| formula | symmetry | system | experiment | theory | electron work function [eV] |
|---|---|---|---|---|---|
| C54-titanium disilicide(010) slab | - | 6.1 Å thick film | TiSi2 (Fddd): work function = 3.95 eV | DFT (PBEsol) | 4.7 |
| ordered W₀.₆Mo₀.₄(010) slab | Fmmm | 6.7 Å thick film | - | DFT (PBEsol) | 4.6 |
| B19 PdTi(110) slab | - | 9.6 Å thick film | - | DFT (r2SCAN) | 4.1 |
| Co₃PtPd₂O₆ | - | film with its surfaces parallel to the (100) planes, thickness ≈ 13 Å, indices referred to the ordered cell, Se substituted for the outermost O | - | DFT (LDA) | 5.3 |